First-principles data

We ran r²SCAN, from the optical spectrum on Ti6Sn2N in P-3m1 and found that its Drude plasma energy ħω_p is 1.67 eV.
We ran r²SCAN, from the optical spectrum on Ti4WC5 in R-3m and found that its Drude plasma energy ħω_p is 4.00 eV.
When HfMoSi in Pnma is calculated with r²SCAN, from the optical spectrum, the Drude plasma energy ħω_p is 3.13 eV.
When KNi2In9 in P6/mmm is calculated with r²SCAN, from the optical spectrum, the Drude plasma energy ħω_p is 3.95 eV.
When Hf2TiN in P63/mmc is calculated with r²SCAN, from the optical spectrum, the Drude plasma energy ħω_p is 3.49 eV.
When WMo2 in Fmmm is calculated with r²SCAN, from the optical spectrum, the Drude plasma energy ħω_p is 7.92 eV.
When Ta4N5 in I4/m is calculated with r²SCAN, from the optical spectrum, the Drude plasma energy ħω_p is 5.37 eV.
We ran r²SCAN, from the optical spectrum on Sr7In3N2 in Cmmm and found that its Drude plasma energy ħω_p is 1.97 eV.
When ScTiAs in P4/nmm (wavelength: 633, thickness: 10) is calculated with PBEsol, from the optical spectrum, the Drude plasma energy ħω_p is 3.41 eV.
When TaV4Sb4 in I4/m is calculated with r²SCAN+rVV10, from the optical spectrum, the Drude plasma energy ħω_p is 1.42 eV.
We ran r²SCAN, from the optical spectrum on TaAu3 in P4/nmm and found that its Drude plasma energy ħω_p is 5.86 eV.
When KSrNb2O6 in P4/mmm is calculated with r²SCAN+rVV10, from the optical spectrum, the Drude plasma energy ħω_p is 3.84 eV.
When V4BeC2 in Cmcm is calculated with r²SCAN, from the optical spectrum, the Drude plasma energy ħω_p is 2.64 eV.
We ran r²SCAN, from the optical spectrum on Ir3Si in I4/mcm and found that its Drude plasma energy ħω_p is 2.61 eV.
We ran r²SCAN, from the optical spectrum on ScZrRhSi2 in C2/m and found that its Drude plasma energy ħω_p is 2.71 eV.
When NaSc2S3 in P-3m1 is calculated with r²SCAN, from the optical spectrum, the Drude plasma energy ħω_p is 3.11 eV.